First-principles data

The initial uptake of HfI4 with no inhibitor on clean Cu(111) compared with amorphous Al₂O₃ with an OH density of 7.2 nm⁻² (P_prec = 10 Pa) was studied in transition-state theory on rev-vdW-DF2//r²SCAN+rVV10 (no better than guessing on published processes) (remark: this method missed its lab check on sticking probabilities; first steps on ideal surfaces, not a film's selectivity; one patch of a glass that a learned potential made; the slab has a lower form; this approach missed its lab check on selectivity; uptake on Al2O3 may be too high; uptake on Cu(111) may be too high), where its log10 of the ratio of the uptake rate on Cu(111) to that on Al₂O₃ at 150 °C equals 0.0, its log10 of the ratio of the uptake rate on Cu(111) to that on Al₂O₃ at 250 °C equals 0.0 and its log10 of the ratio of the uptake rate on Cu(111) to that on Al₂O₃ at 350 °C equals -0.9.